Simulation summary

| Formula | Case | Theory | Remark | n-type Schottky barrier for P away from the electrode relative to P toward it [eV] |
|---|---|---|---|---|
| short-circuited TiN(111)/Pca2_1-ZrO₂(001)/TiN(111) heterostructure with each electrode terminated by its Ti plane | 8 cation planes thick, rock-salt TiN strained to fit the film, abrupt single-domain model, polarization counted from cubic fluorite, with 1/2 F added for each outermost cation at its top interface, at the bottom electrode | PBEsol on r2SCAN+rVV10 geometries | the same calculation in r2SCAN+rVV10 missed its lab check; a band edge is near the Fermi level in r2SCAN+rVV10, so carriers may spill into the film; electrons in the film probably pin an interface's barrier; includes any change in the interface's bonding | 0.47 |
| zero-bias MIM junction of FE Hf₀.₅Zr₀.₅O₂(001) (Pca2_1) with Mo(110) on both sides | 8 cation planes thick, ordered alloy, bcc Mo strained to fit the film, abrupt single-domain model, polarization counted from cubic fluorite, with Nb in place of all the outermost cations and 1/2 O added for each outermost cation at its top interface, at the top electrode | RPBE on r2SCAN+rVV10 geometries | the same calculation in r2SCAN+rVV10 missed its lab check; includes any change in the interface's bonding | 0.31 |